Formula	Symmetry	System	Theory	Remark	Migration energy along [010] [eV]	Upper bound on the migration barrier for three-dimensional diffusion [eV]	E_saddle,max (solute hops) − E_min (solute–vacancy pair) [eV]
NiSi	Pnma	Rh migration by the vacancy mechanism, starting from Rh on Si's site and a vacancy of Si, whose lowest pair has Rh moved to Ni's site, axes b < a < c	optB86b-vdW on r2SCAN geometries	not checked against measurements; an upper bound; activation energies built on it missed their lab check	1.17	1.62	1.01